First-principles data

We ran DFT-PBEsol on GaAl₄As₅ (R3m, rhombohedral) (+2.4% axial strain in the [0001] direction) and found that its V/N is 23.2 Å³/atom.